hexagonal CoSiTi (P$\bar{6}$2m), +0.5% biaxial strain in the (0001) plane by SevenNet-0 (machine-learned potential) => cell volume per atom 13.0 Å3/atom
orthorhombic ordered Hf$_{0.5}$Zr$_{0.5}$Ta$_{0.5}$Nb$_{0.5}$O$_{4}$ (Cmm2) by revPBE (remark: doubtful) => near-Fermi-level density of states (DOS, window half-width ≈ 0.4 eV) 0.499 states/eV per atom
tetragonal O$_{6}$Pb$_{2}$TiV (P4/mmm) by LDA (remark: doubtful: it includes the strain energy of another functional's geometry) => ΔE$_{f}$ -2.60 eV/atom
Be2Mn (P63/mmc), +0.8% biaxial strain in the (0001) plane by GGA-PBEsol => out-of-plane strain ε$_{⊥}$ for the (0001) orientation -0.333 %
orthorhombic O$_{6}$Si$_{2}$Ti (C222), at 2 GPa by SevenNet-l3i5 (machine-learned potential) => cell volume per atom 15.7 Å3/atom
Si4GeSn3 (P2), +0.75% shear strain between [001] and [010] by PET-OMat-S (machine-learned potential) => energy difference ΔE with respect to the unstrained lattice 0.231 meV atom⁻¹, shear stress 0.348 GPa
tetragonal CoLiSn$_{4}$ (I4/mcm) by GGA-PBE => a 6.532 Å, lattice parameter c 11.61 Å
LaRhGe3 (I4mm), +1% biaxial strain in the (001) plane by r²SCAN => near-Fermi-level density of states (DOS, window half-width ≈ 0.2 eV) 0.331 states/eV per atom, energy difference ΔE with respect to the unstrained lattice 2.146 meV atom⁻¹, mean in-plane normal stress in the tension-positive convention 1.748 GPa